First-principles data

[HSE06] Ni4Co4N (I4/mmm, tetragonal), uniaxial ε_[001] = +3.6%, ε⊥ = 0: total magnetic moment per atom = 1.2 μB per atom
[HSE06] YCo2As2 (I4/mmm): total magnetic moment per atom = 0.4 μB per atom
[PBEsol+SOC] AlMn (Pm-3m, cubic), ε_[111] = -1.5%, uniaxial: total magnetic moment per atom = 0.9 μB per atom
[PBEsol] FeRuMg2O6 (R3, rhombohedral), R3 atomic arrangement with 54% mixed pairs (remark: doubtful): total magnetic moment per atom = 0.2 μB per atom